Computed values

Task: estimate the r2SCAN+rVV10 result for BeK2Se4Sn (#82).
Answer: K 3p orbital occupancy per atom 6.0, potassium 3p band centre (filled states only, valence band top at zero) -13.35 eV, Sn 5s orbital occupancy per atom 1.3, tin 5s band centre (filled states only, valence band top at zero) -7.68 eV, Sn 5p orbital occupancy per atom 2.1 and Se 4p orbital occupancy per atom 4.7

Q: What does r2SCAN give for Ag3Al6Zn (#164)?
A: The Ag 4d orbital occupancy per atom is 9.8, the silver 4d band centre (filled states only, Fermi level at zero) is -5.85 eV, the Zn 3d orbital occupancy per atom is 10, the zinc 3d band centre (filled states only, Fermi level at zero) is -7.95 eV, the Al 3p orbital occupancy per atom is 2.3 and the aluminum 3p band centre (filled states only, Fermi level at zero) is -4.35 eV.

Q: What does r2SCAN give for O2TeU2 (#139)?
A: The U 6d orbital occupancy per atom is 1.6, the uranium 6d band centre (filled states only, Fermi level at zero) is -5.12 eV, the U 5f orbital occupancy per atom is 3.1, the uranium 5f band centre (filled states only, Fermi level at zero) is -0.87 eV, the O 2p orbital occupancy per atom is 4.6 and the oxygen 2p band centre (filled states only, Fermi level at zero) is -6.18 eV.

Q: What does r2SCAN give for Ca2Ga6Rh (#12)?
A: The Rh 4d orbital occupancy per atom is 8.4, the rhodium 4d band centre (filled states only, Fermi level at zero) is -2.56 eV, the Ga 4s orbital occupancy per atom is 1.2, the gallium 4s band centre (filled states only, Fermi level at zero) is -6.19 eV, the Ga 4p orbital occupancy per atom is 2.3 and the gallium 4p band centre (filled states only, Fermi level at zero) is -3.23 eV.

Q: What does r2SCAN give for Li2PdP2O7 (Imma)?
A: The Pd 4d orbital occupancy per atom is 8.6, the palladium 4d band centre (filled states only, valence band top at zero) is -2.28 eV, the P 3p orbital occupancy per atom is 1.1, the phosphorus 3p band centre (filled states only, valence band top at zero) is -7.13 eV, the O 2p orbital occupancy per atom is 5.0 and the oxygen 2p band centre (filled states only, valence band top at zero) is -4.78 eV.

Task: estimate the r2SCAN result for CInSc2Ti (#123).
Answer: In 5p orbital occupancy per atom 2.8, indium 5p band centre (filled states only, Fermi level at zero) -1.96 eV, C 2p orbital occupancy per atom 3.5 and carbon 2p band centre (filled states only, Fermi level at zero) -2.98 eV

Task: estimate the r2SCAN+U result for Cl6KMgNp (#163).
Answer: K 3p orbital occupancy per atom 6.0, potassium 3p band centre (filled states only, valence band top at zero) -13.00 eV, Np 6d orbital occupancy per atom 1.6, Np 5f orbital occupancy per atom 4.2, neptunium 5f band centre (filled states only, valence band top at zero) -0.19 eV and Cl 3p orbital occupancy per atom 5.6

Task: estimate the r2SCAN result for Au4Ge2La (#65).
Answer: Ge 4s orbital occupancy per atom 1.4, germanium 4s band centre (filled states only, Fermi level at zero) -9.32 eV, Ge 4p orbital occupancy per atom 3.0 and germanium 4p band centre (filled states only, Fermi level at zero) -4.00 eV

Task: estimate the r2SCAN result for Ta3Nb4W2 (C2/m).
Answer: Ta 5d orbital occupancy per atom 3.9, tantalum 5d band centre (filled states only, Fermi level at zero) -1.85 eV, Nb 4d orbital occupancy per atom 4.3, niobium 4d band centre (filled states only, Fermi level at zero) -1.73 eV, W 5d orbital occupancy per atom 5.0 and tungsten 5d band centre (filled states only, Fermi level at zero) -2.11 eV

Task: estimate the r2SCAN+rVV10 result for Ba5Br2Ge2 (#64).
Answer: Ba 5p orbital occupancy per atom 5.9, barium 5p band centre (filled states only, valence band top at zero) -14.23 eV, Ge 4s orbital occupancy per atom 1.7, germanium 4s band centre (filled states only, valence band top at zero) -7.05 eV, Ge 4p orbital occupancy per atom 4.4 and germanium 4p band centre (filled states only, valence band top at zero) -0.88 eV

Q: What does r2SCAN+rVV10 give for S2Sb2Se (#62)?
A: The Sb 5s orbital occupancy per atom is 1.9, the antimony 5s band centre (filled states only, valence band top at zero) is -8.78 eV, the Sb 5p orbital occupancy per atom is 2.4, the Se 4p orbital occupancy per atom is 4.4, the selenium 4p band centre (filled states only, valence band top at zero) is -2.59 eV and the S 3p orbital occupancy per atom is 4.6.

Q: What does r2SCAN give for Ag4Mg5Pd (#123)?
A: The Pd 4d orbital occupancy per atom is 9.7, the palladium 4d band centre (filled states only, Fermi level at zero) is -3.11 eV, the Ag 4d orbital occupancy per atom is 9.9 and the silver 4d band centre (filled states only, Fermi level at zero) is -5.36 eV.